First-principles data

According to DFT (r2SCAN), cubic Mn<sub>4</sub>Ni<sub>3</sub>O<sub>12</sub>Y (No. 204) has a ρ<sub>calc</sub> of 5.90 g cm⁻³, a cohesive energy of the solid of 5.23 eV/atom and a DOS(E<sub>F</sub>) of 0.13 per eV per atom.